Ca4MgPd3 (space group I4/mcm); r2SCAN; density: 4.47 g/cm^3
FeIr3Al4 (space group P4/mmm, no. 123); r2SCAN (remark: metallic, and in good metals electrons carry most of the heat); B/G ratio: 1.64; P-wave velocity VP: 6.04 km s⁻¹; shear wave velocity: 3.50 km s⁻¹; average sound velocity: 3.89 km s⁻¹; TD: 493 K; lower limit of lattice thermal conductivity: 1.3 W m-1 K-1
CeNb6Cl18 (space group R-3); r2SCAN+U; nearest-neighbour bond length d(Nb–Cl): 2.44 angstrom; nearest-neighbour bond length d(Ce–Cl): 2.78 angstrom
Sc6WSb2 (space group P-62m, no. 189); r2SCAN; ρλ figure of merit along the worst transport axis: 133 ×10⁻¹⁶ Ω m²
Ra2AmTaO6 (space group I4/m, no. 87); r2SCAN; on-site magnetic moment m_Am: 5.37 μB
IrAuZn2 (space group I4/mmm, no. 139); r2SCAN; N(EF) including spin-orbit coupling: 0.26 per eV per atom
C10H14ClN3O2 (space group Cc, no. 9); r2SCAN+rVV10; energy separation between the two highest valence bands: 0.00 eV
KBa2UO5 (space group Immm, no. 71); r2SCAN+U shifted to the HSE06 gap; refractive index na at 589 nm: 1.90; real part of the refractive index for E ∥ b at 589 nm: 1.90; c-axis refractive index at 589 nm: 1.98
HfZn2Ge (space group P4/mmm, no. 123); r2SCAN; N(EF): 0.34 per eV per atom
VNi4Ga (space group C2/m, no. 12); r2SCAN; magnetization M: 0.00 Bohr magnetons per atom
C4H18N2O9P2 (space group P-1); r2SCAN+rVV10; n(C 2p) per atom summed over filled states: 2.8; occupied C 2p band center relative to the valence band maximum: -4.56 eV; n(H 1s) per atom summed over filled states: 0.5; occupied H 1s band center relative to the valence band maximum: -5.49 eV; n(P 3p) per atom summed over filled states: 1.1; occupied P 3p band center relative to the valence band maximum: -5.26 eV
BaSr3Zr4Se12 (space group Pm); r2SCAN+rVV10; rigidity modulus: 29.3 GPa; Young's modulus: 74.1 GPa; lateral contraction ratio ν: 0.26; density: 5.44 g/cm^3; incompressibility K: 51.3 GPa; elastic anisotropy (universal index): 0.67
Ag2Nb4O11 (space group Cc, no. 9); r2SCAN; mean Ag Bader volume: 19.0 Å³; mean Nb Bader volume: 8.9 Å³; mean O Bader volume: 12.2 Å³
HfRuPtCu (space group Pmmm, no. 47); r2SCAN; λ_dip (reflectance): 740 nm; reflectance R(λ_dip): 51 %
La2ScCrS6 (space group P2_1/c, no. 14); r2SCAN; hole effective mass perpendicular to the ab plane: 0.36 m_e; hole effective mass along a: 1.5 m_e; effective hole mass parallel to b: 2.1 m_e
Ni6Zn5Si (space group Immm); r2SCAN; formation energy from the elements: -0.32 eV per atom
LiPbAcS3 (space group P2_1/m, no. 11); r2SCAN+rVV10 shifted to the HSE06 gap; n at 589 nm along the indicatrix axis 26° from the crystallographic c axis: 2.71; n(589 nm) at 16° from the a axis: 2.73; real part of the refractive index for E ∥ b at 589 nm: 2.73
HfZrAl2 (space group P4/mmm, no. 123); r2SCAN; atomic volume: 18.9 A^3/atom
TlMgGaO4 (space group R3m, no. 160); r2SCAN; formation energy from the elements: -1.86 eV per atom
K2TlCrI6 (space group R-3); r2SCAN+U+rVV10; size of the spin moment per chromium atom with spin-orbit interaction included: 3.26 μB
AuCr3O8 (space group C2/m, no. 12); r2SCAN+U; formation energy relative to the convex hull: 60 meV atom⁻¹; density: 4.35 g/cm^3; spin-orbit-corrected formation energy per atom: -1.545 eV per atom
LaMg2Ag2 (space group I4/mmm, no. 139); r2SCAN; spectral width of the hyperbolic regime: 0.00 eV; average interband ε₂ between 800 and 2500 nm: 32
Ca2InGa2 (space group Cmmm); r2SCAN; λ_dip (reflectance): 430 nm; reflectance R(λ_dip): 49 %
TaMn5Al4 (space group P4/mmm, no. 123); r2SCAN; Ta 5d partial density of states at the Fermi level per eV per Ta atom: 0.53; Mn 3d partial density of states at the Fermi level per eV per Mn atom: 0.43; Al 3p partial density of states at the Fermi level per eV per Al atom: 0.21
Ag2CuZnF6 (space group P2_1/c, no. 14); r2SCAN; magnetization M: 0.00 Bohr magnetons per atom
Pd6Ag5Zn (space group Cmmm, no. 65); r2SCAN; atomic volume: 15.7 A^3/atom
Mg4PdGa2 (space group Cmmm, no. 65); r2SCAN; unsigned quadrupole coupling constant (QCC) of Ga: 12.1 MHz; highest-frequency Ga NQR line: 6.77 MHz
CsNiP3O9 (space group R3, no. 146); r2SCAN+U shifted to the HSE06 gap; threshold energy for direct absorption of 1 per micrometer: 6.24 eV; computed blueshift of the absorption onset from the bandgap: 0.01 eV; threshold energy for direct absorption of 10 per micrometer: 7.33 eV; absorption coefficient at 589 nm from direct transitions: 0.00 per μm; η_max of an ideal 0.5 μm thick solar cell (direct transitions only): 0.0 %
Eu(TeO3)Br (space group Pnma, no. 62); r2SCAN; n(Eu 5d) per atom summed over filled states: 1.2; occupied Eu 5d band center relative to the valence band maximum: -2.60 eV; n(Eu 4f) per atom summed over filled states: 6.2; occupied Eu 4f band center relative to the valence band maximum: -1.03 eV; n(Te 5s) per atom summed over filled states: 1.3; occupied Te 5s band center relative to the valence band maximum: -7.93 eV
SrY2PdO6 (space group P2_1/c, no. 14); r2SCAN; ⟨q_Bader⟩(Sr): 1.58 e; ⟨q_Bader⟩(Y): 2.22 e; ⟨q_Bader⟩(Pd): 1.49 e; ⟨q_Bader⟩(O): -1.25 e
BaLaZnRuO6 (space group I-4, no. 82); r2SCAN; electron effective mass in the ab plane: 4.9 m_e; electron effective mass along [001]: 3.1 m_e
zinc aluminum telluride (space group I-4, no. 82); r2SCAN shifted to the HSE06 gap + spin-orbit coupling; ordinary-ray index of refraction at a wavelength of 589 nm: 2.98; c-axis refractive index at 589 nm: 2.99